{"compound": "a 2-atom Zn cluster on bare AlN(10-10)", "system": "lowest heaped or upright form", "method": "r2SCAN+rVV10", "remark": "the heaped form may be barely stable, or a saddle", "shortest Zn-Zn distance within the cluster [Å]": 2.54, "shortest distance to a surface N atom [Å]": 2.07, "net Bader charge on the cluster [e]": -0.01, "net Hirshfeld spin moment on the cluster [μB]": 0.0, "adhesion energy against the free cluster frozen in this shape (positive if bound) [eV]": 1.60}
{"compound": "6-atom zinc nucleus on the clean α-Al2O3(0001) surface", "system": "lowest heaped or upright form", "method": "r2SCAN+rVV10", "shortest Zn-Zn distance within the cluster [Å]": 2.43, "shortest distance to a surface O atom [Å]": 2.10, "net Bader charge on the cluster [e]": 0.34, "net Hirshfeld spin moment on the cluster [μB]": 0.0, "adhesion energy against the free cluster frozen in this shape (positive if bound) [eV]": 4.66}
{"compound": "a 6-atom Zn cluster on bare monoclinic HfO2(-111)", "system": "lowest flat-lying form", "method": "r2SCAN+rVV10", "shortest Zn-Zn distance within the cluster [Å]": 2.42, "shortest distance to a surface O atom [Å]": 1.97, "net Bader charge on the cluster [e]": 0.43, "net Hirshfeld spin moment on the cluster [μB]": 0.0, "adhesion energy against the free cluster frozen in this shape (positive if bound) [eV]": 3.79}
{"compound": "Zn6 cluster on Ru(0001)", "system": "lowest heaped or upright form", "method": "r2SCAN+rVV10", "shortest Zn-Zn distance within the cluster [Å]": 2.47, "shortest distance to a surface Ru atom [Å]": 2.54, "net Bader charge on the cluster [e]": 0.76, "net Hirshfeld spin moment on the cluster [μB]": 0.0, "adhesion energy against the free cluster frozen in this shape (positive if bound) [eV]": 10.62}